Calculated properties

| compound | system | theory | remark | result |
|---|---|---|---|---|
| the reaction CHC(O)CC(C)O* → CC(O)CC(C)O* + H* on Mo(321) | - | harmonic transition-state theory on RPBE//rev-vdW-DF2 | - | log10(k_1/s⁻¹), forward step, T = 200 °C 4.4; log10(k_1/s⁻¹), forward step, T = 300 °C 6.0; log10(k_1/s⁻¹), forward step, T = 400 °C 7.1; log10 of the backward rate constant in site⁻¹ s⁻¹ at 300 °C and unit coverages 5.1 |
| the reaction Ru(C2H4)* → Ru* + C2H4* on Ru(10-15) | - | harmonic transition-state theory on RPBE//rev-vdW-DF2 | no saddle was found on the path | log10(k_1/s⁻¹), forward step, T = 200 °C 10.5; log10(k_1/s⁻¹), forward step, T = 300 °C 11.1; log10(k_1/s⁻¹), forward step, T = 400 °C 11.5; log10 of the backward rate constant in site⁻¹ s⁻¹ at 300 °C and unit coverages 10.6 |
| splitting of surface-bound Si₂H₆ into 2 surface-bound SiH₃ fragments on rhodium(111) with a pre-existing chlorine coverage of 4.0 atoms per nm² | in-plane cell area 1.01 nm² | harmonic transition-state theory on RPBE//rev-vdW-DF2 | it may split as it lands; the path may rise further; only an estimate, as no saddle converged; further bonds break past the saddle; the reactant is unbound in this method, so this means little | log10(k_1/s⁻¹), forward step, T = 200 °C 10.6; log10(k_1/s⁻¹), forward step, T = 300 °C 10.8; log10(k_1/s⁻¹), forward step, T = 400 °C 10.9 |